First-principles data

We ran optB88-vdW//rev-vdW-DF2 on the reaction MoO(NH3)Cl* → MoO(NH3)* + Cl* on Mo/N-terminated β-Mo2N(001) (remark: the same calculation in rev-vdW-DF2 missed its lab check) and found that its activation energy (E<sub>a</sub>) relative to the adsorbed reactant state is 0.69 eV. When the band of the Si-O stretch of OH bonded to Si (mixed with the motion of the slab's own bonds; the 3rd highest in wavenumber of 3 such; 2 modes per cell) at the reacting site after the step O-SiHCl2* + H2O → O-SiHCl(OH)* + HCl (earlier: SiHCl3 binds at O-H and loses Cl as HCl) on a-SiO<sub>2</sub> surface at a coverage of 4.1 OH/nm² (1.5 nm² cell) is calculated with r2SCAN+rVV10 (remark: such values missed their lab check in r2SCAN+rVV10; one small patch, and a learned potential made the glass; the product may have lower forms), the mean harmonic wavenumber weighted by IR intensity is 921 cm-1. We ran r2SCAN meta-GGA on the L12 Al3Sc(111) / about 10 Å of melt-quenched TiN / L12 Al3Sc(111) junction (the lowest in energy of 3 small samples, listed from the bottom up, close-packed rows parallel, the two leads twinned) (remark: this method missed its lab check; a learned potential made the glass; the film has reacted with the leads; it has moments that may be an artifact) and found that its rigid-separation work at the weakest cleavage plane is 2.55 J/m^2, its rigid work of separation (between the lower Al3Sc and the TiN) is 7.41 J/m² and its rigid work of separation (between the TiN and the upper Al3Sc) is 3.27 J/m². When the reaction NH* + O* → OH* + N* on Al-terminated γ-TiAl(110) is calculated with harmonic transition-state theory on rev-vdW-DF2 (remark: this method missed its lab check on barriers), the 200 °C forward rate constant per site at unit coverages, log10(k/s⁻¹) is 1.0, the 300 °C forward rate constant per site at unit coverages, log10(k/s⁻¹) is 3.1, the 400 °C forward rate constant per site at unit coverages, log10(k/s⁻¹) is 4.6 and the log10 of the backward rate constant in site⁻¹ s⁻¹ at 300 °C and unit coverages is 8.5. When a Ga atom (bonded to 4 O; 3.95 Å from the defect) at an O vacancy holding one H (charge -1; as H on metal; the missing O was bonded to 3 In; nearest metals In at 2.0 Å, In at 2.2 Å, In at 2.3 Å, Ga at 3.2 Å and Zn at 3.6 Å) in low-density a-InGaZnO<sub>4</sub> (ρ = 4.75 g/cm³) is calculated with r2SCAN meta-GGA (remark: such values missed their lab check; a learned potential made the glass; it may ionize in a larger cell; metals trap two of the electrons, and in HSE06 such forms are almost never as stable as charge +1), the ⁷¹Ga quadrupolar coupling constant C_Q is -8.0 MHz and the η (EFG) is 0.74. We ran transition-state theory on RPBE//r2SCAN+rVV10 on the reaction PH3(g) → PH2* + H* (dissociative adsorption) at the two atoms of one dimer (bare Si and bare Si) on clean Si(001)-2×1 with one Sb atom at the nearest top-layer site of the same type, not bonded to the site (2.36 nm² cell) (remark: r2SCAN+rVV10 missed its lab check on barriers; the adsorbed state is at another site) and found that its log10[k(400 °C)/s⁻¹], starting from the adsorbed state is 7.8, its log10[k(600 °C)/s⁻¹], starting from the adsorbed state is 8.9, its log10[k(800 °C)/s⁻¹], starting from the adsorbed state is 9.6 and its log10[k(1000 °C)/s⁻¹], starting from the adsorbed state is 10.0. When aluminum-site calcium (CaAl) in 2H-aluminum nitride (charge -1, no free-carrier scattering, 1e20 defects/cm³) is calculated with HSE06 (partly with r2SCAN force constants) + T-matrix and Boltzmann transport (remark: the same calculation in r2SCAN missed its lab check on dopants that give free carriers; the defect's scattering is probably a little low), the mean defect scattering rate of 2 THz phonons is 0.84 ns⁻¹, the mean defect scattering rate of 3 THz phonons is 7.1 ns⁻¹, the mean defect scattering rate of 4 THz phonons is 73 ns⁻¹, the mean defect scattering rate of 6 THz phonons is 170 ns⁻¹, the mean defect scattering rate of 8 THz phonons is 93 ns⁻¹ and the mean defect scattering rate of 12 THz phonons is 61 ns⁻¹. We ran r2SCAN meta-GGA on C on O's site next to Zr on Hf's site in monoclinic HfO2 (P21/c) (charge +3, at a 3-fold site of O, C1 symmetry, local vibrational mode: the highest of 2) and found that its kinetic energy distribution (KED) fraction for the C atom in the defect is 0.60, its mode kinetic energy fraction on O at 1.39 Å from the defect's C is 0.30 and its mode kinetic energy fraction on O at 1.41 Å from the defect's C is 0.08. We ran rev-vdW-DF2 on the surface step NH<sub>3</sub>* + Br* ⟶ NH<sub>2</sub>* + HBr* on Al<sub>3</sub>Ti(110) terminated by Al (remark: a lower path, on which other bonds change too, may exist) and found that its TS N···H distance (bond cleavage) is 1.68 Å, its H···Br distance in the TS geometry (bond making) is 1.55 Å, its imaginary frequency of the transition state (magnitude, rigid slab) is 347 cm-1, its q<sub>Bader</sub>(ads) at the TS is -0.87 e and its ZPVE correction to the forward barrier height is -0.16 eV. We ran r2SCAN meta-GGA on Li on Ru's site at the top of the slip by 1/3[-12-10] on (10-10) in Ru (P63/mmc) and found that its Bader charge of Li at the site nearest the fault plane is 0.84 e, its shortest interatomic distance from Li at the site adjacent to the fault plane (closest site) is 2.528 Å, its Q<sub>Bader</sub>(Li), far from the fault is 0.83 e, its shortest bond length of Li in the bulk-like region away from the fault is 2.652 Å and its ΔV<sub>rel</sub> at a site remote from the fault plane is -1.2 Å³. We ran HSE06 hybrid DFT on wurtzite-type GaN with strontium substituted on 25% and tin on 25% of the cation sites (stress-free, one quasi-random Ga24Sr12Sn12N48 cell, single domain) (remark: not checked against measurements) and found that its piezoelectric coefficient e<sub>33</sub> is 1.04 C m⁻², its piezoelectric coefficient e<sub>31</sub> is -0.39 C m⁻², its piezoelectric coefficient e<sub>15</sub> is -0.27 C m⁻² and its effective e<sub>31</sub> of a clamped film is -0.84 C m⁻². We ran rev-vdW-DF2//r2SCAN+rVV10 on HfCl4 adsorbed on a full inhibitor layer of (dimethylamino)trimethylsilane (bound by SiMe3(NMe2) + H* → SiC3H9* + C2H7N; 2.8 per nm²) on Cu<sub>2</sub>O(100) slab with 5.6 bridge-bonded OH per nm² (native Cu oxide model) (1.43 nm² cell) (remark: not checked against measurements) and found that its adsorption energy for molecular (undissociated) adsorption, negative if favorable is -0.32 eV. We ran scalar-relativistic LDA on an isolated pair of neutral Ne and Au atoms (lowest electronic state found, classical scattering by the repulsive part of the potential, by centre-of-mass energy) (remark: not checked against measurements) and found that its elastic momentum-transfer cross section Q<sub>m</sub> at 100 eV is 3.50 Å², its elastic momentum-transfer cross section Q<sub>m</sub> at 300 eV is 2.13 Å², its elastic momentum-transfer cross section Q<sub>m</sub> at 1000 eV is 1.10 Å² and its elastic momentum-transfer cross section Q<sub>m</sub> at 3000 eV is 0.547 Å². When the aluminum interstitial (Al<sub>i</sub>) in zinc-blende gallium arsenide (charge +1) is calculated with r2SCAN + T-matrix (remark: not checked against measurements; the defect's scattering is probably a little low; a weak resonance can come from the cell's size), the resonant frequency of phonon–defect scattering is 3.7 THz. When the reaction O-H* + Ru(EtCp)(NC4H4) → O-Ru(NC4H4)* + EtCpH (Ru(EtCp)(NC4H4) = (ethylcyclopentadienyl)(pyrrolyl)ruthenium) on amorphous TiO<sub>2</sub> with 4.1×10¹⁴ OH/cm² (1.46 nm² cell) is calculated with optB88-vdW//r2SCAN+rVV10 (remark: r2SCAN+rVV10 missed its lab check on barriers; one patch of a glass that a learned potential made; the saddle may be that of another motion), the surface reaction barrier starting from the adsorbed state is 1.84 eV and the saddle-point energy relative to the isolated reactants is -0.01 eV. We ran r2SCAN meta-GGA on a free-standing 0.76 nm thick (110) film of Cu (Fm-3m) (6 atomic layers, with 5.5 F atoms/nm² adsorbed in an ordered layer on the top face, 300 K, current along [1-10]) (remark: not checked against measurements) and found that its width-normalized ballistic conductance at ΔE<sub>F</sub> = -0.2 eV is 7.93 G₀/nm, its width-normalized ballistic conductance at ΔE<sub>F</sub> = -0.1 eV is 7.63 G₀/nm, its width-normalized ballistic conductance at ΔE<sub>F</sub> = +0.1 eV is 9.03 G₀/nm and its width-normalized ballistic conductance at ΔE<sub>F</sub> = +0.2 eV is 8.53 G₀/nm. When the transition state of the gas-phase ligand exchange Pt(acac)2 + AlH(CH3)2 → PtH(acac) + Al(acac)(CH3)2 (singlet path; acac: acetylacetonate) is calculated with ωB97X-D3(BJ), the breaking platinum–oxygen bond distance is 2.01 Å, the Mayer bond order for the Pt-O bond being cleaved is 0.75, the breaking aluminum–hydrogen bond distance is 1.65 Å, the Mayer bond order for the Al-H bond being cleaved is 0.75, the bond-forming Pt···H distance is 2.08 Å and the Pt–H Mayer bond order (forming bond) is 0.20. When the formation of W(SiH<sub>2</sub>Cl)Cl<sub>4</sub> from WCl<sub>5</sub> and SiH<sub>2</sub> via gas-phase insertion is calculated with PW6B95-D3(BJ)//ωB97X-D3(BJ) (remark: the same calculation in ωB97M-V missed its lab check on transition metals' reaction enthalpies; strong spin-orbit coupling is left out; the bond is only partly broken in the product), the ΔH<sub>r</sub>(T = 298 K) is -259.4 kJ mol⁻¹. When the reaction Ta(HI)N* → TaN* + HI* on N-terminated ε-TaN(10-11) is calculated with harmonic transition-state theory on r2SCAN+rVV10//rev-vdW-DF2 (remark: the same calculation in rev-vdW-DF2 missed its lab check on barriers; the saddle is mainly another motion than the bond's breaking; further bonds break past the saddle), the log10(k<sub>f</sub>/s⁻¹) at 200 °C is 8.1, the log10(k<sub>f</sub>/s⁻¹) at 300 °C is 9.0, the log10(k<sub>f</sub>/s⁻¹) at 400 °C is 9.6 and the log10 of the backward rate constant in site⁻¹ s⁻¹ at 300 °C and unit coverages is 6.3. When a tantalum trialuminide(101) slab (I4/mmm) (outer planes as cut: Al/Ta/Al/Al at depths of 0.0/0.9/1.8/2.6 Å, axes: 3.8 × 3.8 × 8.6 Å) is calculated with rev-vdW-DF2 (remark: not checked against measurements), the work function is 4.64 eV. In the lab, Al3Ta (phase not stated) shows a work function of 3 eV (1500 K, approximate). When CHCHCHC on Rh(111) with 4.0 preadsorbed N atoms per nm² (1.01 nm² cell) is calculated with optB88-vdW//rev-vdW-DF2 (remark: the same calculation in rev-vdW-DF2 missed its lab check on clean surfaces; the layer rearranges into a higher form than its reference, and a lower one may exist), the formation energy ΔE<sub>f</sub> with respect to gaseous CH<sub>4</sub> and H<sub>2</sub> is 4.45 eV and the weakening of adsorption relative to the clean surface (positive if weaker) is 0.57 eV. When the elementary step CH<sub>2</sub>CC* → CHCC* + H* on the IrSi(011) surface is calculated with non-spin-polarized r2SCAN+rVV10//rev-vdW-DF2 in VASP (remark: the same calculation in rev-vdW-DF2 missed its lab check; these minima needn't be the lowest), the forward reaction barrier relative to the local minimum directly before the TS is 1.191 eV and the transition-state energy relative to the local minimum just after it on the reaction path is 1.189 eV. When removal of one neutral fluorine atom from gaseous CoHF⁻ to leave CoH⁻ is calculated with ωB97M-V//ωB97X-D3(BJ) (remark: not checked against measurements; a ground state's spin is unsure), the dissociation energy D_0 is 6.06 eV. We ran HSE06 hybrid DFT on indium-site antimony (SbIn) in ZB indium phosphide (neutral) (remark: from a small supercell, whose images affect the defect strongly; the force constants are rough) and found that its Sb self-force constant (same in all directions) is 8.0 eV/Å². When the gas-phase abstraction Rh(EtCp)(chd) + H → Rh(cyclo[C(CHCH3)CHCHCHCH])(chd) + H2 (chd: 1,3-cyclohexadiene) is calculated with ωB97X-D3(BJ), the first product's Hirshfeld charge on rhodium is 0.33 e, the d(H–H) of the new bond in the second product is 0.76 Å and the Mayer BO (new H-H bond, product 2) is 1.00. We ran PBEsol on HSE06 geometries on an oxygen–carbon defect pair (ON–CSi) in β-silicon nitride (charge -2, spin 1/2, on the N site with 3 Si at a mean 1.74 Å, about C1 symmetry, nucleus: Si with 4 N at 1.72 to 1.77 Å, 3.04 Å from the atom with the most spin) (remark: the isotropic part lacks core polarization) and found that its ²⁹Si Fermi contact term is -24.2 MHz and its ²⁹Si dipolar hyperfine coupling T (A∥ = a<sub>iso</sub> + 2T) is -3.00 MHz. When the reaction Ta((CH3)3CN)(N(CH3)2)3* → Ta(N(CH3)2)3* + (CH3)3CN* on Si-terminated TaSi2(10-12) is calculated with harmonic transition-state theory on RPBE//rev-vdW-DF2, the log10 of the backward rate constant in site⁻¹ s⁻¹ at 300 °C and unit coverages is -12.0 and the log10 of the reaction probability per gas-surface collision at 300 °C is -27.4. We ran LDA on r2SCAN+rVV10 geometries on a freestanding (101)-oriented rutile GeO<sub>2</sub> (P42/mnm) film 7 cation layers thick (bare) (remark: not checked against measurements) and found that its γ<sub>surf</sub> (mean of both faces) is 1.94 J/m^2, its energy with the rutile-structured bulk (P42/mnm) taken as zero is 401.4 meV per cation and its abs(E<sub>vac</sub>(top face) − E<sub>vac</sub>(bottom face)) is 0.01 eV. We ran HSE06 on r2SCAN geometries on interstitial Co in a-SiN:H with 20 at.% H (charge +1, Fermi level at mid-gap, mean over cells' lowest sites) (remark: not checked against measurements; the glass is a bond-switching model; the glass settled further in some cells) and found that its solution energy relative to an isolated Co atom is -2.25 eV. We ran HSE06 on r2SCAN geometries on an extra Co atom in amorphous TiO2 (Fermi level at mid-gap) (remark: not checked against measurements; a learned potential made the glass) and found that its energetically favored charge state is 2 e. When Al6Re (Cmcm) (r2SCAN structure, axes b < a < c) is calculated with r2SCAN meta-GGA, the G/A (ballistic) across (001) is 0.318 ×10¹⁵ S/m², the G/A (ballistic) across (100) is 0.190 ×10¹⁵ S/m², the G/A (ballistic) across (010) is 0.288 ×10¹⁵ S/m², the G/A (ballistic) across (110) is 0.242 ×10¹⁵ S/m², the G/A (ballistic) across (101) is 0.244 ×10¹⁵ S/m² and the G/A (ballistic) across (011) is 0.285 ×10¹⁵ S/m². When NH adsorbed on bare TiSi<sub>2</sub>(001), Strukturbericht type C54 (coverage 0.64 per nm², intact) is calculated with RPBE (remark: not checked against measurements; may include a relaxation of the slab itself; the thin slab distorts; the surface is metastable, as it has a lower form), the E<sub>ads</sub> (negative for stable adsorption) is -4.98 eV.